First-principles data

- chlorinated monoclinic HfO2(-111) surface at a Cl coverage of 9.2 nm⁻², reaction Hf* + 4 Cl* + 4 Hhfac(g) → Hf vacancy + Hf(hfac)4(g) + 4 HCl(g) at a top Hf atom (originally bonded to 4 O and 3 Cl), 1.31 nm² supercell: r2SCAN+rVV10 (remark: this method missed its lab check on which materials etch; includes the strain of a crowded layer; may include a rearrangement of the surface) overall energy of reaction per atom etched 0.02 eV
- amorphous AlOF, reaction Al* + 3 F* + 3 HI(g) → Al vacancy + AlI3(g) + 3 HF(g) at a top Al atom (originally bonded to 4 F and 2 O), in a rebuilt form of the surface, 1.39 nm² cell: rev-vdW-DF2//r2SCAN+rVV10 (remark: r2SCAN+rVV10 missed its lab check on which materials etch; one site of one small amorphous model) overall energy of reaction per atom etched 5.68 eV
- β-ZrF4(100) surface, reaction Zr* + 4 F* + CH3OH(g) → Zr vacancy + ZrF3(OCH3)(g) + HF(g) at a top Zr atom (originally bonded to 6 F), 1.54 nm² supercell: RPBE//r2SCAN+rVV10 (remark: r2SCAN+rVV10 missed its lab check on which materials etch) overall energy of reaction per atom etched 1.07 eV
- periodic bulk crystal of LaF3 in P-3c1, etch reaction LaF3(s) + 3 Hacac(g) → La(acac)3(g) + 3 HF(g): HSE06-D3(BJ)//r2SCAN+rVV10 (remark: only r2SCAN+rVV10 has a lab check's verdict) overall energy of reaction per atom etched 3.59 eV
- bulk TiO2 in I41/amd, etch reaction TiO2(s) + 4 CH3OH(g) → Ti(OCH3)4(g) + 2 H2O(g): rev-vdW-DF2//r2SCAN+rVV10 (remark: only r2SCAN+rVV10 has a lab check's verdict) overall energy of reaction per atom etched 0.61 eV
- fluorinated α-Al2O3 (0001) surface with an F coverage of 15.3 nm⁻², reaction Al* + 3 F* + 2 H2(g) → Al vacancy + AlH2F(g) + 2 HF(g) at a top Al atom (originally bonded to 3 O and 3 F), 1.37 nm² supercell: ωB97M-V//r2SCAN+rVV10 (remark: r2SCAN+rVV10 missed its lab check on which materials etch) overall energy of reaction per atom etched 7.93 eV
- periodic bulk crystal of LaCl3 in P63/m, etch reaction LaCl3(s) + Hhfac(g) → LaCl2(hfac)(g) + HCl(g): r2SCAN+rVV10 overall energy of reaction per atom etched 2.93 eV
- periodic bulk crystal of ZrF4 in C2/c, etch reaction ZrF4(s) + 3 Hacac(g) → ZrF(acac)3(g) + 3 HF(g): ωB97M-V//r2SCAN+rVV10 (remark: only r2SCAN+rVV10 has a lab check's verdict) overall energy of reaction per atom etched 2.20 eV
- MgF2(110), reaction Mg* + 2 F* + CO(g) → Mg vacancy + MgF2(CO)(g) at a top Mg atom (originally bonded to 5 F), 1.58 nm² cell: RPBE//r2SCAN+rVV10 (remark: not checked against measurements) overall energy of reaction per atom etched 4.03 eV
- α-AlF3(01-12) with one added AlF3 unit, reaction Al* + 3 F* + 2 PMe3(g) → AlF3(PMe3)2(g) at the added Al atom (originally bonded to 5 F), 1.92 nm² cell: ωB97M-V//r2SCAN+rVV10 (remark: not checked against measurements) overall energy of reaction per atom etched 1.20 eV
- fluorinated wurtzite ZnO(10-10), with 11.9 F per nm², reaction Zn* + 2 F* + SiH4(g) → Zn vacancy + ZnHF(g) + SiH3F(g) at a top Zn atom (originally bonded to 4 F and 1 O), 1.34 nm² cell: rev-vdW-DF2//r2SCAN+rVV10 (remark: r2SCAN+rVV10 missed its lab check on which materials etch; the surface is metastable, as it has a lower form) overall energy of reaction per atom etched 1.33 eV
- amorphous HfF4 (a-HfF4), reaction Hf* + 4 F* + 2 Hhfac(g) → Hf vacancy + HfF2(hfac)2(g) + 2 HF(g) at a top Hf atom (originally bonded to 6 F), 1.39 nm² supercell: HSE06-D3(BJ)//r2SCAN+rVV10 (remark: r2SCAN+rVV10 missed its lab check on which materials etch; one site of one small amorphous model) overall energy of reaction per atom etched 2.28 eV
- fluorinated monoclinic HfO2(-111), with 18.3 F per nm², reaction Hf* + 4 F* + 2 PMe3(g) → Hf vacancy + HfF4(PMe3)2(g) at a top Hf atom (originally bonded to already come out onto the surface, 6.3 Å from its site, and has 6 F), in a rebuilt form of the surface, 1.31 nm² cell: r2SCAN+rVV10 (remark: not checked against measurements; the surface has many rebuilt forms, and lower ones may exist; the surface is metastable, as it has a lower form) overall energy of reaction per atom etched 1.07 eV
- ZnF2(110), reaction Zn* + 2 F* + HCl(g) → Zn vacancy + ZnFCl(g) + HF(g) at a top Zn atom (originally bonded to 5 F), 1.65 nm² cell: r2SCAN+rVV10 (remark: this method missed its lab check on which materials etch) overall energy of reaction per atom etched 3.36 eV
- periodic bulk crystal of GaF3 in R-3c, etch reaction GaF3(s) + H(Me2amd)(g) → GaF2(Me2amd)(g) + HF(g) (Me2amd = N,N'-dimethylacetamidinate): r2SCAN+rVV10 overall energy of reaction per atom etched 2.19 eV
- periodic bulk crystal of Fe2O3 in R-3c, etch reaction 1/2 Fe2O3(s) + 3 Hacac(g) → Fe(acac)3(g) + 1.5 H2O(g): r2SCAN+rVV10 (remark: another spin state is close in energy) overall energy of reaction per atom etched 0.15 eV
- bare bixbyite In2O3(111), reaction In* + 3 CH3OH(g) → In vacancy holding 3 H + In(OCH3)3(g) at a top In atom (originally bonded to 5 O), 1.78 nm² cell: r2SCAN+rVV10 (remark: this method missed its lab check on which materials etch) overall energy of reaction per atom etched 1.63 eV
- SrF2(111), reaction Sr* + 2 F* + Sn(acac)2(g) → Sr vacancy + SrF(acac)(g) + SnF(acac)(g) at a top Sr atom (originally bonded to 7 F), 1.29 nm² cell: ωB97M-V//r2SCAN+rVV10 (remark: r2SCAN+rVV10 missed its lab check on which materials etch) overall energy of reaction per atom etched 6.14 eV
- (100) ScF3 at the fivefold site, reaction Sc* + 3 F* + TMEDA(g) → Sc vacancy + ScF3(TMEDA)(g) (TMEDA = tetramethylethylenediamine) at a top Sc atom (originally bonded to 5 F), 1.62 nm² supercell: ωB97M-V//r2SCAN+rVV10 (remark: not checked against measurements; the vacancy's form may be peculiar to r2SCAN+rVV10) overall energy of reaction per atom etched 3.08 eV
- periodic bulk crystal of NiO in Fm-3m, etch reaction NiO(s) + 2 Hacac(g) → Ni(acac)2(g) + H2O(g): HSE06-D3(BJ)//r2SCAN+rVV10 (remark: only r2SCAN+rVV10 has a lab check's verdict; another spin state is close in energy) overall energy of reaction per atom etched 0.63 eV
- bulk SnF4 in I4/mmm, etch reaction SnF4(s) + 4 CH4(g) → Sn(CH3)4(g) + 4 HF(g): ωB97M-V//r2SCAN+rVV10 (remark: only r2SCAN+rVV10 has a lab check's verdict) overall energy of reaction per atom etched 4.89 eV
- AgCl surface with (100) orientation, reaction Ag* + Cl* + NH3(g) → Ag vacancy + AgCl(NH3)(g) at a top Ag atom (originally bonded to 4 Cl), 1.81 nm² supercell: RPBE//r2SCAN+rVV10 (remark: not checked against measurements; the whole slab distorted, so it may not be the real surface) overall energy of reaction per atom etched -0.15 eV
- periodic bulk crystal of NiCl2 in R-3m, etch reaction NiCl2(s) + 2 Htfac(g) → Ni(tfac)2(g) + 2 HCl(g) (tfac = trifluoroacetylacetonate): rev-vdW-DF2//r2SCAN+rVV10 (remark: only r2SCAN+rVV10 has a lab check's verdict; another spin state is close in energy) overall energy of reaction per atom etched 1.11 eV
- periodic bulk crystal of CoCl2 in R-3m, etch reaction CoCl2(s) + 2 H2(g) → CoH2(g) + 2 HCl(g): HSE06-D3(BJ)//r2SCAN+rVV10 (remark: only r2SCAN+rVV10 has a lab check's verdict) overall energy of reaction per atom etched 5.49 eV